{"compound": "L12 Fe3Pt", "space_group": "Pm-3m", "system": "Pb substituting for Pt, 12.5% Pb", "method": "optB86b-vdW", "average DOS within approximately ±0.4 eV of the Fermi level [states/eV per atom]": 1.209, "spin polarization P close to the Fermi level [%]": -31.38, "net spin magnetization integrated over the cell [μ_B]": 63.75, "largest on-site spin moment [μ_B]": 2.558}
{"compound": "Cu3Ge", "space_group": "P-6m2", "system": "neutral O interstitial, 36-atom cell", "method": "r²SCAN", "average DOS within approximately ±0.4 eV of the Fermi level [states/eV per atom]": 0.257}
{"compound": "Nb2C", "space_group": "P-3m1", "method": "GGA-PBEsol", "average DOS within approximately ±0.4 eV of the Fermi level [states/eV per atom]": 0.519}
{"compound": "GeSi7", "space_group": "R3", "system": "under -1.5% of biaxial strain in the (0001) plane ({111} on the underlying cubic axes)", "method": "GGA-PBE", "average DOS within approximately ±0.4 eV of the Fermi level [states/eV per atom]": 0.124}
{"compound": "FeCoMnNi", "space_group": "P4mm", "method": "GGA-PBEsol", "average DOS within approximately ±0.4 eV of the Fermi level [states/eV per atom]": 0.878, "spin polarization P close to the Fermi level [%]": -42.12, "largest on-site spin moment [μ_B]": 3.209}
{"compound": "NbPt₂Si₃", "space_group": "Pmc2₁", "system": "neutral Pt vacancy (10-fold site), 24-atom host supercell", "method": "LDA", "average DOS within approximately ±0.4 eV of the Fermi level [states/eV per atom]": 0.367}
{"compound": "epsilon-dititanium nitride", "space_group": "P4₂/mnm", "system": "neutral H interstitial, 24-atom host supercell", "method": "LDA", "average DOS within approximately ±0.4 eV of the Fermi level [states/eV per atom]": 0.502}
{"compound": "ZrCuSiAs", "space_group": "P4/nmm", "method": "GGA-PBEsol", "average DOS within approximately ±0.4 eV of the Fermi level [states/eV per atom]": 0.203}
{"compound": "MnNiCo₂Pd₁₂", "space_group": "I4/mmm", "method": "WC", "average DOS within approximately ±0.4 eV of the Fermi level [states/eV per atom]": 1.254, "spin polarization P close to the Fermi level [%]": -43.27, "largest on-site spin moment [μ_B]": 3.802}
{"compound": "ZrV₂", "space_group": "I4₁/amd", "system": "Ta-for-Zr substitution, 25% Ta-doped, under +2.4% (001) epitaxial strain", "method": "GGA-PBEsol", "average DOS within approximately ±0.4 eV of the Fermi level [states/eV per atom]": 1.635}
{"compound": "LaNiBN", "space_group": "P4/nmm", "method": "GGA-PBEsol", "average DOS within approximately ±0.4 eV of the Fermi level [states/eV per atom]": 0.409}
{"compound": "HfZr₂N₃", "space_group": "I4/mmm", "method": "LDA", "average DOS within approximately ±0.4 eV of the Fermi level [states/eV per atom]": 0.325}
{"compound": "ordered CrSe₀.₅Te₀.₅", "space_group": "P3̄m1", "system": "neutral Te vacancy, 32-atom host supercell", "method": "GGA-PBE", "average DOS within approximately ±0.4 eV of the Fermi level [states/eV per atom]": 0.564, "spin polarization P close to the Fermi level [%]": 53.19, "net spin magnetization integrated over the cell [μ_B]": 64.87, "largest on-site spin moment [μ_B]": 3.724}
{"compound": "InGa₂P₂Sb", "space_group": "P3m1", "method": "vdW-DF-C09", "average DOS within approximately ±0.4 eV of the Fermi level [states/eV per atom]": 0.152}
{"compound": "rock-salt ZrN", "space_group": "Fm-3m", "system": "C substituting for N, 6.25% C", "method": "LDA", "average DOS within approximately ±0.4 eV of the Fermi level [states/eV per atom]": 0.321}
{"compound": "rock-salt yttrium monoarsenide", "system": "Te-for-As substitution, substituted fraction x = 1/16", "method": "r²SCAN", "average DOS within approximately ±0.4 eV of the Fermi level [states/eV per atom]": 0.118}